Simulation summary

When a (100)-oriented surface of CN2Ti3 in C2/m (13.5 Å film) is calculated with r2SCAN, the work function is 3.51 eV.
We ran PBEsol on the (001) surface of WCoB in Pnma (13.1 Å film) and found that its work function is 4.29 eV.
We ran WC on a (11-20)-oriented surface of AgCo in R-3m (5.4 Å film) and found that its work function is 4.03 eV.
We ran r2SCAN+rVV10 on a 2D sheet of Se8TaZr3 in P2/m (1 layer) and found that its work function is 5.13 eV.
When a Bi substitutional on W in a sheet of tungsten ditelluride (under -0.75% of biaxial strain in its plane, 8.33% Bi) is calculated with PBE, the work function is 4.33 eV.
We ran PBEsol on the (010) surface of TiNbB2 in Amm2 (9.8 Å film) and found that its work function is 3.92 eV.
We ran PBEsol on the (10-10) surface of TaNbN2 in P-3m1 (5.0 Å film) and found that its work function is 4.42 eV.
We ran LDA on a (110)-oriented surface of palladium (6.8 Å film) and found that its work function is 5.14 eV. In experiments on it, the work function is 5.07 eV (single crystal, (110) face, recommended from several methods).